First-principles data

Crystal	System	Method	Minimum N-Pt distance between adsorbate N and surface Pt [Å]
SiMe2(NMe2)2 adsorbed on bare Pt(111)	coverage 0.94 per nm², intact	rev-vdW-DF2	2.28